Simulation summary

1. amorphous InZnO_x (In/Zn = 1/3), 11 O atoms (those within 4 Å of the defect) at an O vacancy (charge 0; the missing O was bonded to 1 In and 3 Zn; nearest metals Zn at 1.8 Å, Zn at 1.9 Å, In at 2.2 Å, Zn at 2.8 Å and Zn at 3.4 Å): r²SCAN (remark: not checked against measurements; a learned potential made the glass) mean initial-state O 1s binding-energy shift (relative to the same atoms without the defect) 0.05 eV
2. amorphous InGaZnO_x (In/Ga/Zn molar ratio 1/3/2), 14 non-hydroxyl O atoms (those within 4 Å of the defect) at interstitial H (charge +1; as a hydroxyl; nearest metals Zn at 2.3 Å, Ga at 2.3 Å, Zn at 2.8 Å, Ga at 2.9 Å and Ga at 3.0 Å): r²SCAN (remark: not checked against measurements; a learned potential made the glass; includes a lasting rearrangement of the glass; without the cell's charged background, about 0.2 eV higher per unit of positive charge) mean initial-state O 1s binding-energy shift (relative to the same atoms without the defect) 0.09 eV
3. amorphous GaZnO_x (Ga/Zn = 2/1), 13 O atoms (those within 4 Å of the defect) at an O vacancy holding one H (charge +1; as H on metal; the missing O was bonded to 3 Ga; nearest metals Ga at 1.7 Å, Ga at 2.1 Å, Ga at 3.0 Å, Ga at 3.0 Å and Zn at 3.1 Å): r²SCAN (remark: not checked against measurements; a learned potential made the glass; without the cell's charged background, about 0.2 eV higher per unit of positive charge) mean initial-state O 1s binding-energy shift (relative to the same atoms without the defect) -0.01 eV
4. amorphous GaZnO_x (Ga/Zn = 1/5), 78 O atoms, defect-free, melt-quenched sample 7: r²SCAN (remark: not checked against measurements; a learned potential made the glass) mean initial-state O 1s binding-energy shift (of the 6 bonded to 2 Ga and 1 Zn, relative to the mean of all) 0.18 eV, mean initial-state O 1s binding-energy shift (of the 11 bonded to 1 Ga and 2 Zn, relative to the mean of all) -0.27 eV, mean initial-state O 1s binding-energy shift (of the 16 bonded to 1 Ga and 3 Zn, relative to the mean of all) 0.29 eV, mean initial-state O 1s binding-energy shift (of the 4 bonded to 3 Zn, relative to the mean of all) -0.49 eV, mean initial-state O 1s binding-energy shift (of the 34 bonded to 4 Zn, relative to the mean of all) -0.04 eV, mean initial-state O 1s binding-energy shift (of the 3 bonded to 5 Zn, relative to the mean of all) -0.04 eV
5. amorphous InGaZnO_x (In/Ga/Zn molar ratio 4/1/1), 12 O atoms (those within 4 Å of the defect) at interstitial H (charge -1; as H on metal; nearest metals Ga at 1.6 Å, In at 2.8 Å, In at 3.1 Å, In at 3.3 Å and Ga at 3.3 Å): r²SCAN (remark: not checked against measurements; a learned potential made the glass; usually not the lowest form at this charge; without the cell's charged background, about 0.2 eV higher per unit of positive charge) mean initial-state O 1s binding-energy shift (relative to the same atoms without the defect) -0.23 eV
6. amorphous InZnO_x (In/Zn = 1/5), 13 O atoms (those within 4 Å of the defect) at an O vacancy (charge 0; the missing O was bonded to 1 In and 3 Zn; nearest metals Zn at 1.7 Å, In at 1.8 Å, Zn at 2.1 Å, Zn at 2.2 Å and Zn at 3.2 Å): r²SCAN (remark: not checked against measurements; a learned potential made the glass; includes a lasting rearrangement of the glass) mean initial-state O 1s binding-energy shift (relative to the same atoms without the defect) 0.10 eV
7. amorphous InGaO_x (In/Ga = 1/2), 11 O atoms (those within 4 Å of the defect) at an O vacancy holding one H (charge +1; as H on metal; the missing O was bonded to 3 Ga; nearest metals Ga at 1.7 Å, Ga at 1.9 Å, Ga at 2.2 Å, In at 3.2 Å and Ga at 3.7 Å): r²SCAN (remark: not checked against measurements; a learned potential made the glass; includes a lasting rearrangement of the glass; without the cell's charged background, about 0.2 eV higher per unit of positive charge) mean initial-state O 1s binding-energy shift (relative to the same atoms without the defect) 0.16 eV
8. amorphous InGaZnO4, 16 O atoms (those within 4 Å of the defect) at an O vacancy with one H 2.2 Å away (charge -1; as H on metal; the missing O was bonded to 1 Ga and 2 Zn; the metals nearest to the vacant site are Zn at 1.6 Å, Ga at 1.7 Å, Zn at 1.7 Å, Zn at 2.7 Å and Zn at 3.3 Å): r²SCAN (remark: not checked against measurements; a learned potential made the glass; it may ionize in a larger cell; metals trap two of the electrons, and in HSE06 such forms are almost never as stable as charge +1; without the cell's charged background, about 0.2 eV higher per unit of positive charge) mean initial-state O 1s binding-energy shift (relative to the same atoms without the defect) -0.09 eV
9. amorphous InGaO_x (In/Ga = 3/1), 108 O atoms, defect-free, melt-quenched sample 6: r²SCAN (remark: not checked against measurements; a learned potential made the glass) mean initial-state O 1s binding-energy shift (of the 23 bonded to 2 In and 1 Ga, relative to the mean of all) -0.04 eV, mean initial-state O 1s binding-energy shift (of the 8 bonded to 2 In and 2 Ga, relative to the mean of all) 0.19 eV, mean initial-state O 1s binding-energy shift (of the 19 bonded to 3 In, relative to the mean of all) -0.27 eV, mean initial-state O 1s binding-energy shift (of the 21 bonded to 3 In and 1 Ga, relative to the mean of all) 0.12 eV, mean initial-state O 1s binding-energy shift (of the 27 bonded to 4 In, relative to the mean of all) 0.02 eV, mean initial-state O 1s binding-energy shift (of the 8 bonded to 1 In and 2 Ga, relative to the mean of all) 0.20 eV
10. amorphous In-Ga oxide (In:Ga = 2:1), 12 O atoms (those within 4 Å of the defect) at an O vacancy (charge +2; the missing O was bonded to 3 Ga; nearest metals Ga at 2.2 Å, Ga at 2.5 Å, Ga at 2.6 Å, Ga at 2.8 Å and Ga at 3.1 Å): r²SCAN (remark: not checked against measurements; a learned potential made the glass; the structure isn't a minimum in HSE06; without the cell's charged background, about 0.2 eV higher per unit of positive charge) mean initial-state O 1s binding-energy shift (relative to the same atoms without the defect) 0.11 eV
11. amorphous InGaZnO_x (In/Ga/Zn molar ratio 2/1/3), 9 O atoms (those within 4 Å of the defect) at an O vacancy (charge +2; the missing O was bonded to 2 Ga and 2 Zn; nearest metals Ga at 1.9 Å, Zn at 2.4 Å, Ga at 2.4 Å, Zn at 2.5 Å and Zn at 3.6 Å): r²SCAN (remark: not checked against measurements; a learned potential made the glass; includes a lasting rearrangement of the glass; without the cell's charged background, about 0.2 eV higher per unit of positive charge) mean initial-state O 1s binding-energy shift (relative to the same atoms without the defect) 0.19 eV
12. In$_{2}$O$_{3}$ (amorphous), 13 O atoms (those within 4 Å of the defect) at interstitial H (charge -1; as H on metal; nearest metals In at 1.9 Å, In at 2.0 Å, In at 2.9 Å, In at 3.3 Å and In at 3.4 Å): r²SCAN (remark: not checked against measurements; a learned potential made the glass; the structure isn't a minimum in HSE06; usually not the lowest form at this charge; without the cell's charged background, about 0.2 eV higher per unit of positive charge) mean initial-state O 1s binding-energy shift (relative to the same atoms without the defect) -0.22 eV